When Rh₃NiGa₂ intermetallic (P3̄m1, No. 164) (shear strain of +0.75% between the [0001] and [112̄0] directions) is calculated with rMS-RPBEl, the average DOS within approximately ±0.2 eV of the Fermi level is 0.501 states/eV per atom, the DOS spin polarization near E_F is -46.64 % and the largest atomic spin magnetic moment is 1.016 Bohr magnetons.
We ran DFT-PBEsol on Ir4Fe (R-3m) and found that its average DOS within approximately ±0.2 eV of the Fermi level is 1.005 states/eV per atom, its DOS spin polarization near E_F is -4.52 %, its isotropic shear modulus μ (Hill approximation) is 208.5 GPa, its Young's modulus E in the Hill approximation is 517.2 GPa, its elastic stiffness c11 is 659.9 GPa and its elastic stiffness c12 is 198.0 GPa.
We ran DFT-HSE06 on HfNb₂Si₂C₅ (P3m1, No. 156) and found that its average DOS within approximately ±0.2 eV of the Fermi level is 0.290 states/eV per atom.
We ran BEEF-vdW on Ir₃Pt intermetallic (P4/mmm, No. 123) and found that its average DOS within approximately ±0.2 eV of the Fermi level is 1.136 states/eV per atom and its average Fermi velocity is 4.611 10⁵ m/s.
We ran DFT-r2SCAN on TiIr₂Al intermetallic (Fm3̄m, No. 225) (lattice parameters set to TiCo₂Al values) and found that its average DOS within approximately ±0.2 eV of the Fermi level is 1.049 states/eV per atom and its average Fermi velocity is 2.494 10⁵ m/s.
When RhAuCu₄ intermetallic (F4̄3m, No. 216) is calculated with vdW-DF-cx, the average DOS within approximately ±0.2 eV of the Fermi level is 0.422 states/eV per atom.
When Ti₂MoCu intermetallic (P4/mmm, No. 123) (lattice parameters set to Ti₂MoAl values) is calculated with DFT-r2SCAN, the average DOS within approximately ±0.2 eV of the Fermi level is 0.945 states/eV per atom, the average Fermi velocity is 3.310 10⁵ m/s, the Drude plasma energy ħω_p averaged over directions is 4.471 eV, the intraband plasma energy for polarisation parallel to the basal plane is 4.498 eV, the c-axis Drude plasma frequency is 4.418 eV and the direction-averaged ρλ is 9.287 10⁻¹⁶ Ω m².
When Si5C3Ge2 (I-4m2) (-1.6% biaxial strain in the (001) plane) is calculated with GFN1-xTB (tight binding), the average DOS within approximately ±0.2 eV of the Fermi level is 0.074 states/eV per atom, the E_strain is 6.297 meV per atom and the ⟨σ_∥⟩ (tension positive) is -3.858 GPa.
When W₄GaGeC₂ (P6̄m2, No. 187) (lattice parameters set to V₄GaGeC₂ values) is calculated with DFT-HSE06, the average DOS within approximately ±0.2 eV of the Fermi level is 0.384 states/eV per atom.
When TaAgCu₂ intermetallic (P4/mmm, No. 123) is calculated with DFT-PBEsol, the average DOS within approximately ±0.2 eV of the Fermi level is 0.641 states/eV per atom, the average Fermi velocity is 4.959 10⁵ m/s, the isotropic shear modulus μ (Hill approximation) is 46.62 GPa, the Young's modulus E in the Hill approximation is 127.6 GPa, the elastic stiffness c11 is 222.9 GPa and the elastic stiffness c12 is 123.5 GPa.
We ran rSCAN on WSn2 (I4/mcm) and found that its average DOS within approximately ±0.2 eV of the Fermi level is 0.431 states/eV per atom.
We ran DFT (LDA) on Sn₂GeSi (Fmm2, No. 42) (-1.5% (100) biaxial strain, out-of-plane dimension fixed) and found that its average DOS within approximately ±0.2 eV of the Fermi level is 0.117 states/eV per atom.